## K$_2$CdSn$_4$ [No. 44]
r²SCAN+rVV10 results
ε(0): 14.1

## Ca$_3$Mg$_3$Pd$_2$Pt [No. 189]
r²SCAN results
mass density: 5.02 g/cm3
energy relative to the most stable decomposition products: 7 meV atom⁻¹
atomisation energy per atom: 3.49 eV per atom
density of states at the Fermi level: 0.34 per eV per atom